Simulation summary

r²SCAN+D3(BJ) run on rhombohedral calcium zirconate [R-3] finished: average electron effective mass = 1.94 m_e
PBEsol run on PtAgCu [P3m1] finished: room-temperature resistivity = 3.5 μΩ cm